DFT results

bare W(110), butanoic acid adsorbed, 1.13 nm² cell, gas at 10 Pa by transition-state theory on rev-vdW-DF2//r2SCAN+rVV10 (remark: this method missed its lab check on desorption; the adsorbed molecule has a nearly broken bond) -> log₁₀ of the equilibrium fractional surface coverage of the undissociated molecule at 250 °C, reactions excluded 0.0
bare TiN(100), Mo(C6H6)2 adsorbed, 1.16 nm² cell, gas at 10 Pa by transition-state theory on optB88-vdW//r2SCAN+rVV10 (remark: not checked against measurements; a structure isn't fully relaxed) -> log₁₀ of the equilibrium fractional surface coverage of the undissociated molecule at 250 °C, reactions excluded -4.4
amorphous Si3N4 with 4.3 NH2 and 4.3 NH per nm², carrying the product of N-H* + MoOF4 → N-MoOF3* + HF, H2 adsorbed, 1.16 nm² cell, gas at 10 Pa by transition-state theory on rev-vdW-DF2//r2SCAN+rVV10 (remark: not checked against measurements; one patch of a glass that a learned potential made; the slab has a lower form) -> log₁₀ of the equilibrium fractional surface coverage of the undissociated molecule at 250 °C, reactions excluded -7.9
methylated amorphous SiO2 as a model for SiOCH, with 2.8 Si–CH3 nm⁻² and 1.4 OH nm⁻², hexafluoroacetylacetone (enol) adsorbed, 1.45 nm² cell, gas at 10 Pa by transition-state theory on ωB97M-V//r2SCAN+rVV10 (remark: not checked against measurements; one patch of a glass that a learned potential made; the slab may have a lower form) -> log₁₀ of the equilibrium fractional surface coverage of the undissociated molecule at 250 °C, reactions excluded -6.6
a-Al2O3 with a surface OH coverage of 7.2 per nm², MoOCl4 adsorbed on a full inhibitor layer of butylphosphonic acid (bound by BuPO3H2 + OH* → PC4H10O3* + H2O; 5.4 per nm²), 1.11 nm² cell, gas at 10 Pa by transition-state theory on HSE06-D3(BJ)//r2SCAN+rVV10 (remark: not checked against measurements; one patch of a glass that a learned potential made; the reference layer relaxed to a lower form; the slab has a lower form; with estimated vibrations) -> log₁₀ of the equilibrium fractional surface coverage of the undissociated molecule at 400 °C, reactions excluded -9.2
pristine Ru(0001), tricarbonyl(trimethylenemethane)ruthenium adsorbed on a full inhibitor layer of trimethylamine (bound by NMe3 → C3H8N* + ½ H2; 3.2 per nm²), less one molecule per cell,, 1.57 nm² cell, gas at 10 Pa by transition-state theory on r2SCAN+rVV10 (remark: not checked against measurements; it binds more strongly between the inhibitors; with estimated vibrations) -> log₁₀ of the equilibrium fractional surface coverage of the undissociated molecule at 250 °C, reactions excluded -6.6
bare C54-TiSi2(001), MoCl5 adsorbed on a full inhibitor layer of acetic acid (bound by AcOH → C2H3O2* + H*; 3.2 per nm²), 1.57 nm² cell, gas at 10 Pa by transition-state theory on r2SCAN+rVV10 (remark: not checked against measurements; the slab has a lower form; with estimated vibrations) -> log₁₀ of the equilibrium fractional surface coverage of the undissociated molecule at 400 °C, reactions excluded -2.7
a-HfO2 with a surface OH coverage of 6.7 per nm², bis(cyclopentadienyl)ruthenium adsorbed, 1.19 nm² cell, gas at 10 Pa by transition-state theory on ωB97M-V//r2SCAN+rVV10 (remark: not checked against measurements; one patch of a glass that a learned potential made) -> log₁₀ of the equilibrium fractional surface coverage of the undissociated molecule at 250 °C, reactions excluded -2.1
a-TiO2 with a surface OH coverage of 4.1 per nm², (dimethylamino)trimethylsilane adsorbed, 1.46 nm² cell, gas at 10 Pa by transition-state theory on ωB97M-V//r2SCAN+rVV10 (remark: not checked against measurements; one patch of a glass that a learned potential made) -> log₁₀ of the equilibrium fractional surface coverage of the undissociated molecule at 250 °C, reactions excluded -3.7
pristine Cu(111), RuO4 adsorbed on a full inhibitor layer of trichloro(propyl)silane (bound by Si(nPr)Cl3 → SiC3H7Cl2* + Cl*; 2.0 per nm²), 1.48 nm² cell, gas at 10 Pa by transition-state theory on optB88-vdW//r2SCAN+rVV10 (remark: not checked against measurements; it binds more strongly between the inhibitors; with estimated vibrations) -> log₁₀ of the equilibrium fractional surface coverage of the undissociated molecule at 250 °C, reactions excluded -5.6
hydroxylated monoclinic ZrO2(-111), with 4.5 bridging OH per nm², ethanol adsorbed, 1.33 nm² cell, gas at 10 Pa by transition-state theory on rev-vdW-DF2//r2SCAN+rVV10 (remark: not checked against measurements; includes a rearrangement of the surface) -> log₁₀ of the equilibrium fractional surface coverage of the undissociated molecule at 250 °C, reactions excluded -1.4
bare cubic TaN(100), distorted, MoF6 adsorbed, 1.54 nm² cell, gas at 10 Pa by transition-state theory on optB88-vdW//r2SCAN+rVV10 (remark: not checked against measurements; a structure isn't fully relaxed; its electronic state is in doubt; the ideal slab's distortion is peculiar to this cell) -> log₁₀ of the equilibrium fractional surface coverage of the undissociated molecule at 250 °C, reactions excluded 0.0
a-Ta2O5 with a surface OH coverage of 4.7 per nm², bis(ethylcyclopentadienyl)ruthenium adsorbed, 1.27 nm² cell, gas at 10 Pa by transition-state theory on rev-vdW-DF2//r2SCAN+rVV10 (remark: not checked against measurements; one patch of a glass that a learned potential made; the slab has a lower form) -> log₁₀ of the equilibrium fractional surface coverage of the undissociated molecule at 250 °C, reactions excluded -3.3